First-principles data

Task: estimate the r²SCAN+rVV10 on rescaled rev-vdW-DF2 geometries result for a single F dopant replacing a host atom 3.7 Å under the Cu(110) surface (remark: the same calculation in rev-vdW-DF2 missed its lab check on pure metals).
Answer: F-for-Cu substitutional energy with μ(F) = E(HF, gas) − ½E(H2, gas) and μ(Cu) = E(solid Cu) per atom 1.86 eV

Q: What does HSE06 (relaxed in HSE06) + transition-state theory with r²SCAN prefactors give for oxygen vacancy (V_O) in amorphous InGaZnO4 quenched at 270 K/ps (168-atom model no. 6) (remark: a learned potential made the glass; not checked against measurements)?
A: The log10 defect diffusivity (cm²/s), 100 °C, E_F at conduction band minimum, trapping at q = 0 is -17.9, the log10 defect diffusivity (cm²/s), 200 °C, E_F at conduction band minimum, trapping at q = 0 is -14.3, the log10 defect diffusivity (cm²/s), 300 °C, E_F at conduction band minimum, trapping at q = 0 is -12.1 and the log10 defect diffusivity (cm²/s), 400 °C, E_F at conduction band minimum, trapping at q = 0 is -10.5.

Q: What does PBEsol ΔSCF on r²SCAN+rVV10 geometries give for a C atom (bonded to 2 H and O, and to Ru of the surface) of intact adsorbed HCHO on pristine Ru(0001) (θ = 0.99 nm⁻²) (remark: not checked against measurements)?
A: The C 1s XPS chemical shift vs. C bonded to 2 H and O in the free HCHO molecule, corrected by adding the work function of the surface without the adsorbate is -5.12 eV.

Q: What does rev-vdW-DF2 give for solid Co(C6H12N3S2)3 (C6H12N3S2 has SMILES CN(C)C(=S)N=C([S-])N(C)C) (molecular crystal, space group Pca21, 4 formula units per primitive cell) (remark: this method missed its lab check on differences between like compounds; probably too high, as the crystal has no thermal expansion or disorder; a very soft mode may overstate the entropy and pressure)?
A: The sublimation entropy ΔS_sub at 298 K and 1 bar is 317 J/(mol K).

Q: What does transition-state theory on r²SCAN-D4//PBE0-D3(BJ) give for the gas-phase reaction Zr(NEtMe)4 + HF → ZrF(NEtMe)3 + HNEtMe (remark: not checked against measurements; the reactants first form a complex; the barrier from the reactants' complex may be much higher; at the collision or kT/h limit)?
A: The log10 of the pseudo-first-order rate constant in s⁻¹ at 100 Pa of co-reactant and 200 °C is 6.9 and the log10 of the pseudo-first-order rate constant in s⁻¹ at 100 Pa of co-reactant and 300 °C is 6.9.

Q: What does rev-vdW-DF2//r²SCAN+rVV10 give for the reaction [C2H5O]* + Mo(NtBu)2(NMe2)2 → NMe2* + [C2H5O]Mo(NtBu)2(NMe2) (Mo(NtBu)2(NMe2)2 = bis(tert-butylimido)bis(dimethylamido)molybdenum) at a full inhibitor layer of ethanol (bound by EtOH + OH* → C2H5O* + H2O; 5.4 per nm²) on a-Al2O3 slab with 7.2 surface OH per nm² (1.11 nm² supercell) (remark: not checked against measurements; from a constrained structure, not a true saddle; one patch of a glass that a learned potential made; the constraint may raise the top; the products lie above the transition state; the slab has a lower form)?
A: The apparent activation energy relative to the separated reactants is 1.27 eV.

Task: estimate the r²SCAN result for the silicon–vacancy complex (Si_Y–V_O) in cubic Y2O3 (Ia-3) (most stable configuration of each charge state) (remark: its two charges lie on unlike sites or axes; not checked against measurements).
Answer: E(2+/+) - E_VBM 3.22 eV, rate of change with pressure of E_T − E_V for the (+2/+1) level 24 meV/GPa and ∂(E_CBM − ε(+2/+1))/∂P 3 meV/GPa

Q: What does LDA give for perovskite CaTiO3 with 1 Sc and 1 Ta both substituting for Ti per 8 formula units (stress-free P1 cell, most stable ordering found, pseudocubic frame with a ≤ b ≤ c, single-domain state at 0 K, strain held fixed) (remark: the same calculation in r2SCAN+rVV10 missed its lab check; the cell is polar, so this may be a frozen ferroelectric's response; r2SCAN+rVV10 overestimates undoped CaTiO3's permittivity)?
A: The smallest principal component of the static permittivity tensor is 127, the middle principal value of the diagonalised static permittivity tensor is 157 and the static relative permittivity ε_r (maximum principal value) is 199.

Task: estimate the ωB97X-D3(BJ) result for gaseous InMe2(SiCl3)⁺ (doublet, cation of: dimethyl(trichlorosilyl)indium).
Answer: center–ligand internuclear distance R(In–C) 2.092 Å, internuclear separation R(In–Si) 2.881 Å, C–In–C valence angle 166 degrees and θ(C–In–Si) 97 degrees

Task: estimate the r²SCAN-D4/SMD//B3LYP-D4 result for Ga–O bond cleavage in Ga(OH)2(H2O)-OGa(OH)2(H2O) (a cluster model of Ga2O3) by HBr in aqueous solution (3 more waters included explicitly, 1 mol dm⁻³ etchant with its components already associated, metal first takes up the new ligand) (remark: this method missed its lab check; the change with temperature is unreliable; the metal has fewer neighbors than in many solids, so may react far more easily than its film; the metal may hold too few waters; ωB97M-V's barriers on metals are below measured ones; forms with a further bridge, which can be much lower, were left out).
Answer: base-10 logarithm of the per-bond Eyring rate in s⁻¹ at 80 °C and a pre-associated etchant concentration of 1 mol L⁻¹ 7.5

Q: What does r²SCAN give for an O atom (bonded to 2 In and 1 Ga; 2.95 Å from the defect) at an O vacancy (charge 0; the missing O was bonded to 2 Ga and 1 Zn; nearest metals Ga at 1.4 Å, Ga at 1.5 Å, Zn at 2.1 Å, Ga at 2.8 Å and Ga at 3.7 Å) in amorphous phase of In-Ga-Zn-O with 2:1:1 cation stoichiometry (remark: not checked against measurements; a learned potential made the glass; with the core hole its sign may differ)?
A: The initial-state contribution to the O 1s binding energy shift from the average over O atoms in the defect-free film is -0.35 eV and the change in the atom's initial-state O 1s binding energy on introducing the defect is -0.15 eV.

Q: What does r²SCAN give for magnesium in an interstitial position (Mg_i) in zinc-blende GeSi?
A: The distance between Mg and its nearest neighbor Si in the +2 charge state is 2.52 Å.

Q: What does HSE06 give for near-interface V_N, Si3N4 on the polar faces of GaN (a-Si3N4/GaN(000-1) N-face, interface 2, 1.4 Å into the a-Si3N4, site bonded to 3 Si) (remark: one site in one model; a metastable level; not converged with the cell's size; this method missed its lab check)?
A: The thermodynamic charge-state transition energy (0/-1) from the valence band top of GaN is 2.20 eV, the trap level (0/-1) below E_C of GaN is 1.01 eV, the (0/-1) charge transition level above the VBM of amorphous Si3N4 is 1.88 eV and the E_c − E(0/-1), amorphous Si3N4 is 2.57 eV.

Task: estimate the LAK on r²SCAN geometries result for an O atom (bonded to 3 In and 1 Ga; to 2 In and 1 Ga without the defect; 3.50 Å from the defect) at an O vacancy holding two H (charge 0; as two H on metals; the missing O was bonded to 2 In, 1 Ga and 1 Zn; nearest metals Ga at 2.2 Å, Zn at 2.2 Å, In at 2.2 Å, In at 2.3 Å and In at 3.6 Å) in amorphous phase of In-Ga-Zn-O with 10:1:1 cation stoichiometry (remark: such values missed their lab check; a learned potential made the glass).
Answer: ¹⁷O quadrupolar coupling constant C_Q 3.16 MHz

Task: estimate the LAK ΔSCF on r²SCAN geometries result for an O atom (neighbours Ga at 1.87 Å (which has 4 O), Zn at 2.04 Å (4 O), In at 2.18 Å (5 O), Zn at 2.23 Å (5 O)) in amorphous phase of In-Ga-Zn-O with 1:1:4 cation stoichiometry (sample 3, generated by quenching, no defect introduced) (remark: not checked against measurements; a learned potential made the glass).
Answer: ΔE_B(O 1s) with respect to the pristine-film O average 0.09 eV

Q: What does RPBE on rev-vdW-DF2 geometries give for single Fe atom on unsupported 1H-phase TaS2 monolayer with one substitutional O at an upper-face S site (remark: not checked against measurements; the path crosses beside the opening; assumes that the spin changes freely)?
A: The E_a for penetration of the sheet from above, from the landing site is 2.40 eV, the crossing barrier from the lower face to the upper face, with the landed adatom as initial state is 2.62 eV and the trans-sheet penetration energy barrier measured from the deepest adsorption or binding site is 2.55 eV.